CsBr [P63/mmc]; PET-MAD-S 1.6 (machine-learned potential); volume: 48.3 Å³ per atom
L1₂-ordered Pt3Ag, ε = +2% along [110], all other strain components zero; HSE06 hybrid DFT; density of states within about 0.2 eV of the Fermi level: 0.655 states/eV per atom; mean Fermi velocity: 5.384 10⁵ m/s; energy relative to the unstrained cell: 5.657 meV/atom; uniaxial stress, positive in tension: 5.447 GPa